DFT results

N12 gives a La_Sr center in åkermanite-type Sr2CuSi2O7 (1 in 8) a net spin magnetisation per cell of 3.001 μB and a maximum spin magnetic moment on a single atom of 0.507 μB.
DFT (PBEsol) gives a Bi_Sn center in zinc aluminum tin nitride ZnAl2SnN4 (Pm) (1 in 4) a net spin magnetisation per cell of 0.969 μB and a maximum spin magnetic moment on a single atom of 0.253 μB.
DFT (r2SCAN) predicts that a neutral Vac_Ta center (site 1 of 2) in potassium sodium tantalum oxide K2NaTa3O9 (P-3m1) (45-atom cell) has a net spin magnetisation per cell of 1 μB and a maximum spin magnetic moment on a single atom of 0.162 μB.
hybrid DFT (HSE06) predicts that a Cu_Ti center in geikielite (MgTiO3) (R-3) (12.5% Cu) has a net spin magnetisation per cell of 1 μB.